DFT results

BLYP gives a neutral Mg vacancy in spinel MgRh2O4 [Fd-3m] (28-atom cell) a calculated widest gap near the Fermi level of 0.802 eV and a calculated gap between filled and empty levels of 0.000 eV.

r²SCAN+D3(BJ) gives a freestanding sheet of S2Se2SnZr [Pm, no. 6] (2 layers) (remark: doubtful: the smearing may have much effect on the result) an electron affinity of 6.38 eV.

AM05 gives ordered LiTa0.5Nb0.5O3(11-20) surface [R-3, no. 148] (5.2 Å film) an ionization potential of 6.76 eV.

SCAN predicts that ordered Ga0.25Al0.75Sb0.5As0.5 [Pm, no. 6] (remark: doubtful: it includes the strain energy of another functional's geometry) has an energy of mixing from GaAl3Sb4 and GaAl3As4 in the Pm structure of 24.79 meV/atom.

PBE+D3(BJ) gives a freestanding sheet of ordered MnSe0.75Te0.25 [Amm2, no. 38] (1 layer) (remark: doubtful) a work function of 4.17 eV.

GGA-PBEsol gives B11SiAs2 [Cm] (middle pair) (remark: doubtful: the reference from which the result counts may be unsound) an interaction energy of the pair (negative for attraction) of 1.084 eV.

GGA-PBE gives zinc-blende Sn0.5Ge0.5(110) surface (8.8 Å film, hydrogen-capped) a distance between the film's outermost nuclei other than H of 6.485 Å and a shortest distance between two atoms other than H of 2.657 Å.

r²SCAN predicts that hafnium silicate(100) surface [P-421m, no. 113] (6.7 Å film) has a surface energy of 0.82 J/m².

r²SCAN gives ordered Zr0.5Ti0.5Si2(110) surface [F222, no. 22] (4.3 Å film) (remark: doubtful: it includes the strain energy of another functional's geometry) a surface energy of 1.79 J/m².

GGA-PBEsol predicts that a neutral Al monovacancy in aluminum phosphate [I-4, no. 82] (under -1% of biaxial strain in the (001) plane, 30-atom cell) has a mean outward shift of the defect site's first shell of neighbours of -0.060 Å and a largest shift of a host atom of 0.407 Å.

PET-OMat-S (machine-learned potential) gives AlGa2Sb3(010) surface [Imm2, no. 44] (6.5 Å film) a surface energy of 0.46 J/m².

GGA-PBEsol predicts that a neutral Si vacancy (site 2 of 4) in TiTaSi4 [Amm2] (30-atom cell) has a density of states within about 0.4 eV of the Fermi level of 0.318 states/eV per atom.

MACE-MPA-0 (machine-learned potential) gives AgBiK2 [Cmcm, no. 63] a bulk modulus of 19 GPa.

r²SCAN+D3(BJ) predicts that In3P2As [Cm] has a calculated band gap of 0.50 eV.

GGA-PBEsol gives the (110) surface of half-Heusler TiPtGe [F-43m] (4.2 Å film) a mean distance to the nearest neighbour of 2.452 Å, a distance between the film's outermost nuclei of 2.259 Å and a shortest distance between two atoms of 2.392 Å.

HSE predicts that ordered Hf0.5Ti0.5O2(100) surface [C2, no. 5] (7.3 Å film) has an electron affinity of 3.98 eV.